{"formula": "YCuS₂O₈", "sg": "No. 38", "xc": "SCAN", "calculated E_gap [eV]": 2.40}
{"formula": "Zr₃Mn₃Sn₂", "sg": "No. 187", "case": "lattice fixed to that of Ti₃Mn₃Sn₂", "xc": "PBEsol", "calculated E_gap [eV]": 0.00}
{"formula": "Y₂ScGaN₄", "sg": "No. 160", "xc": "HSE06", "calculated E_gap [eV]": 1.53}
{"formula": "Fe₂GaO₄", "sg": "No. 74", "case": "ε_biax = +2.4% in the (001) plane, all other strains zero", "xc": "PBE", "calculated E_gap [eV]": 0.00}